First-principles data

r2SCAN predicts that LaPdAuAl2 in P4/nmm has an interband ε2 (3 eV) of 6.5 and an interband ε2 (5 eV) of 6.8.
r²SCAN+rVV10 gives SrInBi4 in Cmcm an interband ε2 (0.5 eV) of 124, an interband ε2 (0.75 eV) of 68, an interband ε2 (1 eV) of 52, an interband ε2 (1.25 eV) of 38, an interband ε2 (1.5 eV) of 32 and an interband ε2 (2 eV) of 18.
r2SCAN gives Ni3Zn5 in I4/mmm an interband ε2 (0.5 eV) of 130, an interband ε2 (0.75 eV) of 83, an interband ε2 (1 eV) of 32, an interband ε2 (1.25 eV) of 18, an interband ε2 (1.5 eV) of 15 and an interband ε2 (2 eV) of 11.
r2SCAN predicts that Ba2Pt6BP in R-3m has an interband ε2 (3 eV) of 13 and an interband ε2 (5 eV) of 6.0.
r2SCAN predicts that L10 FePt in P4/mmm has an interband ε2 (3 eV) of 17 and an interband ε2 (5 eV) of 6.8.
r2SCAN gives Mg3Ag4Al4 in Immm an interband ε2 (3 eV) of 11 and an interband ε2 (5 eV) of 2.3.
r2SCAN predicts that EuRh2P2 in I4/mmm has an interband ε2 (0.5 eV) of 58, an interband ε2 (0.75 eV) of 48, an interband ε2 (1 eV) of 37, an interband ε2 (1.25 eV) of 26, an interband ε2 (1.5 eV) of 21 and an interband ε2 (2 eV) of 16.
r2SCAN predicts that LaMg4Ir2 in P42/mnm has an interband ε2 (3 eV) of 13 and an interband ε2 (5 eV) of 5.6.
r2SCAN predicts that Sc2PtIn in P4/mmm has an interband ε2 (0.5 eV) of 32, an interband ε2 (0.75 eV) of 34, an interband ε2 (1 eV) of 32, an interband ε2 (1.25 eV) of 19, an interband ε2 (1.5 eV) of 18 and an interband ε2 (2 eV) of 14.
r2SCAN predicts that Ti2CuSb3 in P-4m2 has an interband ε2 (0.5 eV) of 34, an interband ε2 (0.75 eV) of 30, an interband ε2 (1 eV) of 25, an interband ε2 (1.25 eV) of 22, an interband ε2 (1.5 eV) of 20 and an interband ε2 (2 eV) of 18.
r²SCAN+U predicts that Ba4Bi3FeO12 in Im-3m has an interband ε2 (3 eV) of 4.0 and an interband ε2 (5 eV) of 1.8.
r²SCAN+rVV10 predicts that Sn4AsTe2S in P2/m has an interband ε2 (0.5 eV) of 34, an interband ε2 (0.75 eV) of 11, an interband ε2 (1 eV) of 10, an interband ε2 (1.25 eV) of 29, an interband ε2 (1.5 eV) of 53 and an interband ε2 (2 eV) of 47.
r2SCAN gives La3W2N6 in I4/mmm an interband ε2 (3 eV) of 6.0 and an interband ε2 (5 eV) of 7.7.
r2SCAN gives Pd2AuGe4 in R-3m an interband ε2 (0.5 eV) of 80, an interband ε2 (0.75 eV) of 47, an interband ε2 (1 eV) of 33, an interband ε2 (1.25 eV) of 32, an interband ε2 (1.5 eV) of 25 and an interband ε2 (2 eV) of 23.
r2SCAN gives Ta5W3 in P4/mmm an interband ε2 (3 eV) of 17 and an interband ε2 (5 eV) of 18.
r²SCAN+rVV10 predicts that AuSnBi2 in P4/nmm has an interband ε2 (3 eV) of 12 and an interband ε2 (5 eV) of 4.5.